DFT results

## monoclinic Hf<sub>3</sub>Ta<sub>3</sub>BC<sub>5</sub> (Cm)
r2SCAN meta-GGA results
remark: doubtful: it includes the strain energy of another functional's geometry
formation energy from the elements: -0.9 eV atom⁻¹

## rhombohedral PbBr<sub>2</sub> (R-3m), isolated sheet, 1 monolayer
rev-vdW-DF2 results
formation energy from the elements: -1.1 eV atom⁻¹

## trigonal Cu<sub>6</sub>Br<sub>2</sub>FI<sub>3</sub> (P31m)
GGA-PBEsol results
formation energy from the elements: -0.3 eV atom⁻¹

## monoclinic NaLiY<sub>2</sub>Se<sub>4</sub> (C2/m)
GGA-PBE results
remark: doubtful: it includes the strain energy of another functional's geometry
formation energy from the elements: -1.7 eV atom⁻¹

## La4AsN3 (Pm-3m)
MACE-MPA-0 (machine-learned potential) results
formation energy from the elements: -1.1 eV atom⁻¹

## tetragonal LaIrSi<sub>3</sub> (I4mm)
SevenNet-0 (machine-learned potential) results
formation energy from the elements: -0.9 eV atom⁻¹

## orthorhombic WTeMo<sub>2</sub>O<sub>12</sub> (Imm2)
DFT-LDA results
remark: doubtful
formation energy from the elements: -2.0 eV atom⁻¹

## WGeSi (Cmmm)
GGA-PBE results
formation energy from the elements: -0.1 eV atom⁻¹

## rhombohedral ZnHgSSe (R3m)
GGA-PBEsol results
formation energy from the elements: -0.4 eV atom⁻¹

## monoclinic Ti<sub>2</sub>SiGe<sub>3</sub> (C2)
DFT-LDA results
formation energy from the elements: -0.5 eV atom⁻¹

## monoclinic Mg<sub>2</sub>CdHg<sub>2</sub>S<sub>2</sub>Te<sub>3</sub> (Cm)
r2SCAN meta-GGA results
remark: doubtful: it includes the strain energy of another functional's geometry
formation energy from the elements: -0.7 eV atom⁻¹

## orthorhombic Ti<sub>3</sub>CN<sub>2</sub> (Immm)
GGA-PBE results
remark: doubtful: it includes the strain energy of another functional's geometry
formation energy from the elements: -1.5 eV atom⁻¹

## trigonal WSSe (P-3m1)
DFT-LDA results
formation energy from the elements: -0.8 eV atom⁻¹

## cubic Al<sub>4</sub>As<sub>3</sub>P (P-43m)
PET-OMat-S (machine-learned potential) results
formation energy from the elements: -0.5 eV atom⁻¹

## rhombohedral BiSbS<sub>3</sub> (R3m)
PBE+D3 results
remark: doubtful: it includes the strain energy of another functional's geometry
formation energy from the elements: -0.4 eV atom⁻¹

## MgCdF4 (Cmmm)
DFT-LDA results
remark: doubtful: it includes the strain energy of another functional's geometry
formation energy from the elements: -3.1 eV atom⁻¹